[rev-vdW-DF2] H2O on Ru(0001) with 2.9 TMM nm⁻² preadsorbed, 1.02 nm² cell, tmm: trimethylenemethane: O–H bond length in the adsorbate = 0.97 Å
[r²SCAN] NiAl (Pm-3m), in shear on (112) along [11-1], other stresses relaxed: shear stress (true) at 1.4% applied shear strain = 0.81 GPa, shear stress (true) at 3.5% applied shear strain = 2.16 GPa, shear stress (true) at 7% applied shear strain = 4.64 GPa, shear stress (true) at 10.5% applied shear strain = 7.35 GPa